Simulation summary

MACE-MPA-0 (machine-learned potential) run on Pb5S3SeTe(100) surface (No. 44), film thickness 4.3 Å finished: surface energy = 0.15 J/m²
PBEsol run on silver gold telluride AgAuTe (No. 12), (001) facet, film thickness 5.6 Å finished: surface energy = 0.40 J/m²